First-principles data

amorphous In-Ga-Zn oxide (In:Ga:Zn = 2:3:1), Ga atom (bonded to 4 O; 3.43 Å from the defect) at an O vacancy holding two H (charge +2; as one H on metal and a hydroxyl; the missing O was bonded to 1 In, 2 Ga and 1 Zn; nearest metals Ga at 1.8 Å, Ga at 2.3 Å, In at 2.4 Å, Zn at 2.8 Å and Ga at 3.4 Å)
functional: r²SCAN
remark: such values missed their lab check; a learned potential made the glass
NQCC C_Q for Ga-71: -12.8 MHz
asymmetry parameter of the nuclear quadrupole interaction: 0.19

amorphous In-Ga oxide (In:Ga = 1:5), Ga atom (bonded to 5 O at 1.89 to 1.98 Å), defect-free, quenched sample 7
functional: r²SCAN
remark: such values missed their lab check; a learned potential made the glass
NQCC C_Q for Ga-71: -17.0 MHz
asymmetry parameter of the nuclear quadrupole interaction: 0.57

amorphous Ga-Zn-O with Ga:Zn = 2:1, Ga atom (bonded to 4 O at 1.81 to 1.87 Å) (the highest in coupling of 4 such), defect-free, quenched sample 6
functional: r²SCAN
remark: such values missed their lab check; a learned potential made the glass
NQCC C_Q for Ga-71: -13.1 MHz
asymmetry parameter of the nuclear quadrupole interaction: 0.59

amorphous In-Ga-O with In:Ga = 1:2, Ga atom (bonded to 5 O at 1.86 to 2.05 Å), defect-free, quenched sample 5
functional: r²SCAN
remark: such values missed their lab check; a learned potential made the glass
NQCC C_Q for Ga-71: -19.8 MHz
asymmetry parameter of the nuclear quadrupole interaction: 0.80

amorphous In-Ga-Zn oxide (In:Ga:Zn = 5:1:6), Ga atom (bonded to 4 O; 2.42 Å from the defect) at an O vacancy with one H 2.7 Å away (charge -1; as H on metal; the missing O was bonded to 2 In and 2 Zn; the metals nearest to the vacant site are In at 1.7 Å, Zn at 1.9 Å, In at 2.0 Å, Zn at 2.7 Å and Ga at 3.6 Å)
functional: r²SCAN
remark: such values missed their lab check; a learned potential made the glass; it may ionize in a larger cell; metals trap two of the electrons, and in HSE06 such forms are almost never as stable as charge +1
NQCC C_Q for Ga-71: -12.8 MHz
asymmetry parameter of the nuclear quadrupole interaction: 0.39

amorphous In-Ga-Zn oxide (In:Ga:Zn = 1:4:1), Ga atom (bonded to 4 O; 3.45 Å from the defect) at an O vacancy holding one H (charge +1; as H on metal; the missing O was bonded to 3 Ga; nearest metals Ga at 1.8 Å, Ga at 2.0 Å, Ga at 2.5 Å, Ga at 3.4 Å and In at 3.6 Å)
functional: HSE06 on r²SCAN geometries
remark: such values missed their lab check; a learned potential made the glass
NQCC C_Q for Ga-71: -13.6 MHz

amorphous In-Ga-Zn-O (In:Ga:Zn = 5:1:3), Ga atom (bonded to 5 O; 3.05 Å from the defect) at interstitial H (charge -1; as a hydroxyl; nearest metals Zn at 2.5 Å, Zn at 2.8 Å, In at 2.8 Å, In at 2.8 Å and Zn at 2.8 Å)
functional: r²SCAN
remark: such values missed their lab check; a learned potential made the glass; it may ionize in a larger cell; metals trap two of the electrons, and in HSE06 such forms are almost never as stable as charge +1; includes a lasting rearrangement of the glass
NQCC C_Q for Ga-71: -14.0 MHz
asymmetry parameter of the nuclear quadrupole interaction: 0.72

amorphous Ga-Zn-O with Ga:Zn = 1:1, Ga atom (bonded to 4 O at 1.77 to 1.90 Å), defect-free, quenched sample 4
functional: r²SCAN
remark: such values missed their lab check; a learned potential made the glass
NQCC C_Q for Ga-71: -26.1 MHz
asymmetry parameter of the nuclear quadrupole interaction: 0.79

amorphous Ga-Zn oxide (Ga:Zn = 1:5), Ga atom (bonded to 5 O; to 4 O without the defect; 3.93 Å from the defect) at interstitial H (charge +1; as a hydroxyl; nearest metals Zn at 2.3 Å, Zn at 2.4 Å, Zn at 2.4 Å, Ga at 2.6 Å and Zn at 3.1 Å)
functional: r²SCAN
remark: such values missed their lab check; a learned potential made the glass; includes a lasting rearrangement of the glass
NQCC C_Q for Ga-71: -21.2 MHz
asymmetry parameter of the nuclear quadrupole interaction: 0.18

amorphous Ga-Zn-O with Ga:Zn = 5:1, Ga atom (bonded to 4 O at 1.79 to 1.89 Å) (the lower in coupling of 2 such), defect-free, quenched sample 3
functional: HSE06 on r²SCAN geometries
remark: such values missed their lab check; a learned potential made the glass
NQCC C_Q for Ga-71: -26.6 MHz

amorphous In-Ga-Zn-O (In:Ga:Zn = 3:2:1), Ga atom (bonded to 4 O; 3.77 Å from the defect) at an O vacancy holding one H (charge +1; as H on metal; the missing O was bonded to 2 In and 1 Ga; nearest metals Ga at 1.8 Å, In at 2.2 Å, In at 2.3 Å, In at 3.6 Å and Ga at 3.7 Å)
functional: HSE06 on r²SCAN geometries
remark: such values missed their lab check; a learned potential made the glass
NQCC C_Q for Ga-71: 6.4 MHz

amorphous In-Ga-Zn oxide (In:Ga:Zn = 1:3:2), Ga atom (bonded to 4 O; 3.66 Å from the defect) at an O vacancy (charge +2; the missing O was bonded to 2 Ga and 1 Zn; nearest metals Ga at 1.9 Å, Zn at 2.6 Å, Ga at 2.6 Å, Ga at 3.3 Å and Zn at 3.4 Å)
functional: HSE06 on r²SCAN geometries
remark: such values missed their lab check; a learned potential made the glass
NQCC C_Q for Ga-71: -24.0 MHz